Simulation summary

Calculations on cubic Ag₂HfMg (space group Fm-3m, #225) with PET-OMAD-S (machine-learned potential) yield a bulk elastic modulus of 100 GPa.
Calculations on trigonal W₃VSe₇Te (space group P3m1, #156) with rVV10 (remark: without LO-TO splitting) yield an ω_max(Γ) of 326 1/cm.
With DFT-r2SCAN, we obtain for trigonal ZrSi₄C₅ (space group P3m1, #156) a conduction-band effective mass of 0.70 m_e.
Calculations on monoclinic Ga₃CuIn₂O₆ (space group C2/m, #12) (-3% isotropic strain within the (001) plane) with DFT-PBEsol (remark: without LO-TO splitting) yield an ω_max(Γ) of 647 1/cm.
With DFT-r2SCAN, we obtain for orthorhombic Pb₃Se₄ (space group Pbam, #55) (remark: without LO-TO splitting) an ω_max(Γ) of 162 1/cm.
Calculations on WMo3 (space group Cmmm) with DFT-HSE06 yield a lowest zone-center optical phonon frequency (negative if imaginary) of 107.8 1/cm.
Calculations on tetragonal Co₂RuScC (space group P4/mmm, #123) (-1% isotropic strain within the (001) plane) with DFT-HSE06 (remark: doubtful; without LO-TO splitting) yield an ω_max(Γ) of 630 1/cm.
With DFT-PBEsol, we obtain for trigonal Zn₂HgMgTe₄ (space group P3m1, #156) an elastic-constant Debye temperature T_D of 178.0 K.
With AM05, we obtain for orthorhombic HgZnAg₂Cs₂Se₄ (space group C222, #21) (remark: doubtful: the cell and its end members may not have kept one structure) a CsAgHgSe₂–CsAgZnSe₂ mixing energy (I-4m2 endmembers as reference) of -9.086 meV per atom.
With DFT-PBEsol, we obtain for HfCuGe (space group P-6m2) (remark: doubtful: it relaxed to a cell whose proportions differ from the given one's by over 8%) an average volume per atom of 15.6 A^3/atom.
With PBEsol+DMFT, we obtain for rhombohedral MoB₂ (at 10 GPa) a maximum PM-phase persistent d-shell moment of 0.062 μ_B, a max. d-shell μ_inst of 1.715 μ_B and a quasi-particle mass in units of the bare band mass of 1.076.
With PBEsol+DMFT, we obtain for Heusler AlNi₂Mn a maximum PM-phase persistent d-shell moment of 3.452 μ_B and a max. d-shell μ_inst of 3.622 μ_B.